Simulation summary

At the PBE level, MgSr2B2O6(100) (space group C2/m) (4.0 Å film) shows a mean NN distance of 1.660 Å, a film thickness t from the outermost nuclear positions of 3.844 Å and a min. internuclear distance of 1.372 Å. According to PBEsol, Cd2SnPb2S5(11-20) (space group R3m) (6.0 Å film) has a mean NN distance of 2.559 Å, a film thickness t from the outermost nuclear positions of 4.128 Å and a min. internuclear distance of 2.396 Å. At the PBE+D3(BJ) level, a two-dimensional crystal of MnS2 (space group P-1) (1 layer) shows a mean NN distance of 2.214 Å, a thickness between the outermost atoms of 3.241 Å, an a-axis length of 6.026 Å and a b of 6.136 Å. At the r2SCAN+D3(BJ) level, a sheet of ZrSnS4 (space group P2/m) (3 layers) shows a mean NN distance of 2.554 Å, a thickness between the outermost atoms of 14.77 Å and an avg. interlayer spacing of 5.925 Å. According to PBEsol, InSc2N3(110) (space group I4/mmm) (4.5 Å film) has a mean NN distance of 2.157 Å, a film thickness t from the outermost nuclear positions of 2.381 Å and a min. internuclear distance of 2.105 Å. At the PBEsol level, a slab cut parallel to the (001) plane of TaB (about 8 Å thick, with W for the outermost Ta) shows a mean NN distance of 2.053 Å, a thickness between the outermost atoms of 6.119 Å and a substituent–host NN distance in the slab of 2.267 Å. At the PBEsol level, AlIn2NSb2(100) (space group I-4m2) (6.2 Å film) shows a mean NN distance of 2.418 Å, a film thickness t from the outermost nuclear positions of 5.170 Å and a min. internuclear distance of 2.116 Å. At the r²SCAN level, B1 InN(001) (14.0 Å film) shows a mean NN distance of 2.319 Å, a film thickness t from the outermost nuclear positions of 11.62 Å and a min. internuclear distance of 2.311 Å. According to PBEsol, Mn3Ge(111) (space group Pm-3m) (6.2 Å film) has a mean NN distance of 2.473 Å, a film thickness t from the outermost nuclear positions of 4.425 Å and a min. internuclear distance of 2.455 Å. According to PBE, the (010) surface of LiNO2 (space group Imm2) (12.9 Å film) has a mean NN distance of 1.484 Å, a film thickness t from the outermost nuclear positions of 12.16 Å and a min. internuclear distance of 1.247 Å. According to PBEsol, SrBaNF(11-20) (space group R3m) (7.7 Å film) has a mean NN distance of 2.425 Å, a film thickness t from the outermost nuclear positions of 6.085 Å and a min. internuclear distance of 2.377 Å. At the PBEsol level, the (010) surface of Pt3S2Se4 (space group C2/m) (3.7 Å film) shows a mean NN distance of 2.336 Å, a film thickness t from the outermost nuclear positions of 2.943 Å and a min. internuclear distance of 2.253 Å.